First-principles data

Crystal, Case, Theory, Remark, Adsorption energy (negative values indicate binding) [eV], "E_ads − E_ads(clean surface), positive if weaker [eV]"
SiH4 adsorbed on Si-terminated PtSi(011) (axes b < a < c) precovered with 10.1 F per nm², 1.58 nm² surface supercell, RPBE//rev-vdW-DF2, the same calculation in rev-vdW-DF2 missed its lab check on clean surfaces; the surface itself rearranges; the layer rearranges into a lower form than its reference; an adsorbed state may be short-lived; it may split as it lands; the layer has a lower arrangement that the search missed; may include a further rebuilding of the surface, 0.04, -0.08